Crystal & Space group & Case & Method & EA [eV] \\
\hline
ordered Sc0.5Al0.5N & P3m1, no. 156 & (11-20) surface, 5.0 Å film & DFT-HSE06 & 2.17 \\
ordered Hf0.5Ti0.5O2 & I-4m2, no. 119 & (100) surface, 3.9 Å film & rSCAN & 3.41 \\